Within PBEsol, the step along [010] on the (100) surface of Cu (Fm-3m) (unreconstructed, one layer high) (remark: not checked against measurements; not resolved from the numerical error) is found to have a step-step repulsion strength A (energy per length A/w² at step spacing w) of 91 meV Å.